First-principles data

| Crystal | System | Theory | Remark | Ge 2p core-level binding energy shift relative to substitutional Ge on the Ga site in charge state +1 [eV] |
|---|---|---|---|---|
| wurtzite gallium nitride | calcium–germanium defect pair (Ca_Ga–Ge_Ga), charge 0, atom: Ge with 4 N at 1.83 to 1.91 Å, part of the defect | HSE06 ΔSCF on r2SCAN geometries | such values missed their lab check | -0.54 |